{"compound": "bare Ru(0001) surface", "system": "surface Ru atom (bonded to 9 Ru, and to 2 Si of the adsorbate; 0.1 Å above the adsorbate-free surface's top heavy atom) beside reacted Si2Cl6 (split into ClSi (on Ru), 3 × Cl (on Ru) and Cl2Si (on Ru)), adsorption density 0.99 nm⁻²", "method": "PBEsol ΔSCF on r2SCAN+rVV10 geometries", "remark": "its lab check passed, but had no case like this; other products may be lower", "Ru 3d5/2 binding energy (referenced to the Fermi level, calibrated to one measured line) [eV]": 279.68, "Ru 3d5/2 relative binding energy (substrate line set to zero) [eV]": -0.31}